DFT results

When pseudobrookite-type ferrous dititanate is calculated with DFT-HSE06, the calculated least direct gap is 1.82 eV.

We ran DFT-HSE06 on AlNa3As2 (space group Ibam, No. 72) and found that its calculated least direct gap is 1.75 eV and its calculated band gap with spin-orbit coupling is 1.64 eV.

We ran r²SCAN+U on CrBaF5 (space group P212121, No. 19) and found that its calculated least direct gap is 4.06 eV and its calculated band gap with spin-orbit coupling is 4.05 eV.

We ran DFT-HSE06 on Na3VO4 (trisodium orthovanadate) (space group Pmn21, No. 31) and found that its calculated least direct gap is 5.83 eV.